{"compound": "cyclo[CH2CH2CH2CHCHCH]* → chd* + H* on Ir(100)", "system": "chd: 1,3-cyclohexadiene", "method": "optB88-vdW//rev-vdW-DF2", "remark": "not checked against measurements", "ΔE_rxn (species adsorbed separately) [eV]": -0.48}
{"compound": "Ge(110), with one F on each top Ge atom", "system": "etch step H(g) → H (on its neighbour Ge), with the surface's Ge-Ge parted (the first reaction of H• near the Ge-Ge chain bond of (*Ge)(*GeF)2GeF), 1.36 nm² cell", "method": "r2SCAN+rVV10", "remark": "not checked against measurements", "ΔE_rxn (separated reactants → product) [eV]": -1.37}
{"compound": "CH3CCHC(CH2)O(ads) → CH2C(O)CHC(ads) + CH3(ads) on Ni2Al3(10-11) with Al termination", "method": "optB88-vdW//rev-vdW-DF2", "remark": "not checked against measurements", "ΔE_rxn (species adsorbed separately) [eV]": -0.93}
{"compound": "dissociation of SiClN(C(CH3)(NCH3))(CH3)* into Me-amd* and SiCl* on Co/Si-terminated CoSi2(110)", "system": "Me-amd: N,N'-dimethylacetamidinate", "method": "optB88-vdW//rev-vdW-DF2", "remark": "not checked against measurements", "ΔE_rxn (species adsorbed separately) [eV]": -0.37}
{"compound": "HCOOH* → COOH* + H* on Mo(321) already carrying 3.6 × 10¹⁴ N(CH3)2/cm²", "system": "1.11 nm² cell", "method": "RPBE//rev-vdW-DF2", "remark": "not checked against measurements", "ΔE_rxn (species adsorbed separately) [eV]": -0.96}
{"compound": "the reaction cyclo[CH2CH2CH2CH2CH2CH2CH2CH]* → cyclo[CH2CH2CH2CH2CH2CH2CHCH]* + H* on Rh(100)", "method": "optB88-vdW//rev-vdW-DF2", "remark": "not checked against measurements", "ΔE_rxn (species adsorbed separately) [eV]": -0.51}
{"compound": "Ni(PF3)4_ad → Ni(PF3)3_ad + PF3_ad on NiSi(010) (Ni/Si-term., b < a < c)", "method": "r2SCAN+rVV10//rev-vdW-DF2", "remark": "this method puts whole depositions too far uphill; the surface itself rearranges", "ΔE_rxn (species adsorbed separately) [eV]": -1.76}
{"compound": "amorphous Si4O5N2", "system": "reaction Si-O + HCl → Si-Cl + H-O of one molecule with one Si-O bond, at one 1.64 Å bond picked as typical, with the attacked Si bonded to 3 O and 1 N, and the leaving O to 2 Si at an angle of 117° to the bond", "method": "r2SCAN+rVV10", "remark": "this method missed its lab check on reaction energies; a learned potential made the glass", "reaction energy relative to the gas-phase molecule and the pristine glass (negative = exothermic) [eV]": 1.22}
{"compound": "hydrogenated amorphous SiC with 42 atomic percent hydrogen (simulated as Si40C44H60)", "system": "reaction Si-H + CH3OH → Si-OCH3 + H2 of one molecule with one Si-H bond, at one 1.48 Å bond picked as typical, with the attacked Si bonded to 1 H and 3 C, and the leaving H to 1 Si", "method": "rev-vdW-DF2 on r2SCAN+rVV10 geometries", "remark": "the same calculation in r2SCAN+rVV10 missed its lab check on reaction energies; the glass is a bond-switching model", "reaction energy E_rxn (w.r.t. the isolated molecule and bare glass, by-product outgassed, negative if downhill) [eV]": 0.14}
{"compound": "chlorinated m-HfO2(-111), Cl areal density 9.2 × 10¹⁴ cm⁻²", "system": "ligand transfer Cl* + Hacac → acac* + HCl, which hands acac to a top Hf atom (originally bonded to 4 O and 3 Cl), 1.31 nm² cell", "method": "RPBE//r2SCAN+rVV10", "remark": "not checked against measurements; a far lower form of the product probably exists; includes the strain of a crowded layer", "net reaction energy including product desorption, relative to the separated reactants [eV]": 1.16, "E(adsorbed products) − E(separated reactants) [eV]": 1.12, "desorption energy (E_des) of the gas-phase product [eV]": 0.04}
{"compound": "clean Si(001) 2×1", "system": "reaction Si(SiH3)4(g) → Si(SiH3)3* + SiH3* (dissociative adsorption; the two halves go to facing atoms of two dimer rows) at whichever two nearby dimer atoms give the lowest path (bare Si and bare Si), 2.36 nm² cell", "method": "rev-vdW-DF2//r2SCAN+rVV10", "remark": "not checked against measurements; other bonds change too", "reaction energy ΔE, separated reactants → product [eV]": -3.82}
{"compound": "reaction Al(CH3)2Cl* + RuF5* → Al(CH3)2ClF* + RuF4* on the Al/Ru-terminated RuAl(110) surface", "method": "RPBE//rev-vdW-DF2", "remark": "this method puts whole depositions too far uphill; an adsorbate has partly split", "ΔE_rxn (species adsorbed separately) [eV]": -0.96}